* Zn$_5$S$_2$Se$_2$Te (R3m), +3% (10$\bar{1}$0) biaxial strain: r2SCAN lattice constant c 50.47 Å, density 4.802 g/cm3, mean nearest-neighbour (NN) spacing 2.424 Å, minimum distance from Zn to its nearest neighbors 2.359 Å, maximum first-shell Zn–neighbour separation r$_{max}$ 2.694 Å, lattice strain Δd/d$_0$ of the (10$\bar{1}$0) planes -2.185 %
* AlTiSiN (P63mc): LDA (remark: doubtful: it includes the strain energy of another functional's geometry) E$_f$ -0.70 eV/atom